Simulation summary

Calculations on Mg2Hf2Zr in #139 with PBEsol yield a mean atomic volume of 21.8 Å^3/atom.
Calculations on FrKTiCl6 in #216 with HSE06 yield a mean atomic volume of 30.8 Å^3/atom.
With PBEsol+U+D4, we obtain for Hg3Se2Te in #156 a stiffness matrix element C44 of 11.40 GPa, a Poisson's ratio (Voigt–Reuss–Hill average) of 0.381, a speed of sound (longitudinal, polycrystalline) of 2.895 km/s, a polycrystalline transverse sound velocity of 1.269 km/s and an elastic Debye temperature θD of 137.3 K.
Calculations on Cd2Hg2SeS2Te in #6 (uniaxially strained by -2% along [010]) with PBEsol yield a lowest optical phonon frequency at Γ (imaginary shown as negative) of 15.58 cm⁻¹.
Calculations on Mg2Zn2S2SeTe in #6 with r2SCAN yield a relative permittivity εr (electronic contribution, averaged over directions) of 5.157 and an isotropically averaged refractive index n(λ → ∞) of 2.271.
With MACE-MPA-0 (machine-learned potential), we obtain for Ga2AlN2P in #44 a lowest optical phonon frequency at Γ (imaginary shown as negative) of 129.2 cm⁻¹.
With LDA, we obtain for CuAu-I-type MnPd (uniaxial [001] strain of +3%, laterally clamped) an electronic density of states near the Fermi level (within about 0.4 eV) of 0.526 states/eV per atom and a largest atomic spin magnetic moment of 3.645 Bohr magnetons. In the lab, unstrained MnPd (CuAuI type, P4/mmm) shows an ordered moment of 4.4 μB (for Mn, 298 K, neutron diffraction).
Calculations on BeZnSe2 in #8 with PBEsol yield a relative permittivity εr (electronic contribution, averaged over directions) of 6.719 and an isotropically averaged refractive index n(λ → ∞) of 2.592.